Simulation summary

| compound | space group | functional | theoretical bandgap [eV] |
|---|---|---|---|
| orthorhombic AuCuCd2Pb2 | F222 | GGA-PBEsol | 0.00 |